Calculated properties

Compound	Symmetry	Method	Shear modulus [GPa]	Elastic modulus (E) [GPa]
CuAl2-type iron distannide	-	DFT (r2SCAN)	61	147
HfBeAs	P-6m2, no. 187	r2SCAN+rVV10	40	108
WMn3B4	Pm, no. 6	DFT (r2SCAN)	188	453
SrY2H4O2	I4/mmm	DFT (r2SCAN)	45	112
CuAu-ordered CuInS2	P-4m2	DFT (r2SCAN)	27	73
Zn2Si2SbAs3	C2, no. 5	DFT (r2SCAN)	44	110
Sr3PbSeS3	Pm-3m, no. 221	r2SCAN+rVV10	32	81
Ti4B2S3	P-6m2, no. 187	DFT (r2SCAN)	146	344
Ca2CuNiN2	P4_2/mnm, no. 136	DFT (r2SCAN)	55	141
Mn3N	P6322	DFT (r2SCAN)	77	181
Li3MgHf12N16	Amm2, no. 38	DFT (r2SCAN)	185	446
Zr3B4S	P-6m2, no. 187	DFT (r2SCAN)	181	422